Simulation summary

r2SCAN meta-GGA run on Pd₆Cu₃Sn (space group P2₁/m, No. 11) finished: ΔE_f = -0.23 eV/atom
r2SCAN meta-GGA run on ZrAuGa (space group P6̄m2, No. 187) finished: ΔE_f = -0.68 eV/atom
r2SCAN+rVV10 run on SrSc₄Pt₅ (space group P4/mmm, No. 123) finished: ΔE_f = -1.20 eV/atom
r2SCAN meta-GGA run on HfPtZn₂ (space group Cmcm, No. 63) finished: ΔE_f = -0.68 eV/atom
r2SCAN meta-GGA run on TaPd (space group P4/nmm, No. 129) finished: ΔE_f = -0.37 eV/atom
r2SCAN+rVV10 run on ThTe (thorium monotelluride) (space group Pm3̄m, No. 221) finished: ΔE_f = -1.28 eV/atom
r2SCAN meta-GGA run on Ti3NbAl2C2 (space group P3m1) finished: ΔE_f = -0.76 eV/atom
r2SCAN meta-GGA run on Ba₂S₃ (space group I4₁md, No. 109) finished: ΔE_f = -1.93 eV/atom